rev-vdW-DF2 run on single Fe atom adsorbed on clean WC(0001) with W as the outermost layer (remark: the same calculation in r2SCAN+rVV10 missed its lab check on metal adatoms) finished: energy of adsorption from the free atom (negative for stable adsorption) = -4.349 eV
ωB97M-V/SMD//B3LYP-D4 with no outer waters run on [VO(C₂H₅O₇P₂)(OH)(H₂O)₂]²⁻ anion in water, distorted octahedral, doublet, ligand bound by 2 phosphoryl O, protonated at alcohol O and phosphoryl O; ligand, in any protonation state: 1-hydroxyethane-1,1-diphosphonate finished: V atomic spin density = 1.09
PBEsol run on α-cristobalite SiO2(101) with 4.9 single silanols per nm², band of the O-H stretch of weakly hydrogen-bonded OH bonded to Si (the 3rd highest in wavenumber of 3 such; one mode per cell) at the reacting site after the step O-H* + HfCp2Cl2 → O-Hf(C5H5)2Cl* + HCl, 1.6 nm² cell (remark: not checked against measurements; the product may have lower forms; rough, from few k-points) finished: per-cell infrared absorption intensity summed over x and y in the surface plane = 490 km/mol
r2SCAN with HSE06 band edges + a polaron self-interaction correction run on cubic InAl₃P₄ (space group P-43m), Al-site Hf (Hf_Al), chemically ordered alloy (remark: this method missed its lab check on levels) finished: E_ZPL (hole capture, initial charge 0) = 1.84 eV, E_rel (h⁺ capture at q = 0) = 0.13 eV, spectral width of the emission at T = 300 K (h⁺ capture, initial q = 0) = 0.19 eV
harmonic transition-state theory on RPBE//rev-vdW-DF2 run on the reaction SiI4* → SiI3* + I* on Si-terminated ZrSi2(021) (axes c < a < b) (remark: it probably has a faster way to split) finished: log10 of the forward rate coefficient in s⁻¹ at 200 °C = 11.0, log₁₀(k_−1/s⁻¹), reverse step, per site with θ = 1 for each reacting adsorbate, T = 300 °C = 1.1
HSE06 run on Ga-for-As substitution near the interface of pseudomorphic In₀.₅Ga₀.₅As on InP(001), z = 3.8 Å into In₀.₅Ga₀.₅As, with z = 0 at interface 1, site surrounded by 2 Ga and 2 In nearest neighbours (remark: one site in one model; this method missed its lab check) finished: E(0/-1) − E_V, with E_V of In₀.₅Ga₀.₅As = 0.44 eV, energy from the 0/-1 defect transition level up to the In₀.₅Ga₀.₅As CBM = 0.08 eV, E(0/-1) − E_V, with E_V of InP = 0.90 eV, energy from the 0/-1 defect transition level up to the InP CBM = 0.42 eV
PBEsol ΔSCF on r2SCAN+rVV10 geometries run on p(2×1)-O/W(110) (0.5 ML, threefold hollow), surface O atom (bonded to 3 W, and to Ti of the adsorbate; 0.1 Å above the adsorbate-free surface's top heavy atom; one of 2 alike) beside the adsorbed product of the step Ti(NMe2)4 → Ti(NMe2)3* + NMe2*, adsorption density 0.88 nm⁻² (remark: its lab check passed, but had no case like this; the product may have lower forms) finished: BE(O 1s) relative to the Fermi edge with single-line experimental calibration = 531.30 eV
PBE0-D3(BJ) on r2SCAN+rVV10 geometries run on hydrogenated amorphous silicon carbide (SiC:H) with 42% H (modelled as Si40C44H60), reaction Si-Si + H2S → Si-SH + H-Si of one molecule with one Si-Si bond, at one 2.39 Å bond picked for a low product, with the attacked Si bonded to 2 C and 2 Si, and the leaving Si to 1 H, 2 C and 1 Si at angles of 98°, 116° and 116° to the bond (remark: barely checked against measurements; the glass is a bond-switching model; other bonds change too; probably about 0.2 eV too low, to judge by coupled cluster on molecules) finished: E_TS (vs. free gas + empty glass) = 1.90 eV, activation energy E_a from the lowest-energy pre-reaction state at the bond = 1.80 eV
DD-PBE0 on HSE06 geometries run on tetragonal GeO₂, Ge-site Os (Os_Ge), charge +1, spin 3/2, about D2h symmetry, nucleus: Ge with 6 O at 1.84 to 1.91 Å, 2.94 Å from the atom with the most spin, mean of 2 alike (remark: the ground state is unsure) finished: germanium-73 quadrupole coupling constant (QCC) = 14.6 MHz, spin density integrated over the atom's Voronoi cell = 0.014 electrons
optB88-vdW//rev-vdW-DF2 run on reaction 7 Al(CH3CH(CH2)CH3)3(g) + ZrF4(g) → ZrAl3(s) + 4 Al(CH3CH(CH2)CH3)2F(g) + 13/2 CH3CH(CH3)CH3(g) + 13/2 CH3C(CH2)CH3(g) (remark: this method missed its lab check, putting depositions too far uphill) finished: ZPE-uncorrected reaction energy (electronic energies only) = -0.57 eV, Δ_rG at 200 °C, p_i = 1 bar for every gas = -7.51 eV, Δ_rG at 300 °C, p_i = 1 bar for every gas = -8.89 eV, Δ_rG at 400 °C, p_i = 1 bar for every gas = -10.24 eV
r2SCAN on HSE06 geometries run on baddeleyite-type HfO₂, vacancy–W complex (V_Hf–W_Hf), charge -1, spin 1/2, about C1 symmetry, nucleus: W with 7 O at 1.75 to 2.30 Å, part of the defect, 3.67 Å from the atom with the most spin (remark: this charge is never the stable one) finished: spin density integrated over the atom's Voronoi cell = 0.000 electrons
transition-state theory on RPBE with PBEsol's prefactor run on a single Cr adatom at a B step (with a triangular microfacet) of Pt(111) (remark: the same calculation in r2SCAN+rVV10 missed its lab check on barriers) finished: single-path rate of terrace migration by hopping at 25 °C = 6.4e+09 s⁻¹, single-path rate of terrace migration by hopping at 100 °C = 2.2e+10 s⁻¹, single-path rate of terrace migration by hopping at 250 °C = 8.7e+10 s⁻¹